Calculated properties

According to PBE, monoclinic AlGa3B2P6 (No. 6) has a mean atomic volume of 17.5 A^3/atom.

According to PET-OMat-S (machine-learned potential), trigonal TiCrSb2 (No. 164) has a K_0 of 77 GPa.